Computed values

a single Co adatom on Cu(100) by transition-state theory on RPBE with r2SCAN+rVV10's prefactor (remark: the same calculation in r2SCAN+rVV10 missed its lab check on barriers) => single-path hopping rate in the most favourable direction at 25 °C 780 s⁻¹, single-path hopping rate in the most favourable direction at 100 °C 68000 s⁻¹, single-path hopping rate in the most favourable direction at 250 °C 1.1e+07 s⁻¹, single-path hopping rate in the most favourable direction at 400 °C 1.9e+08 s⁻¹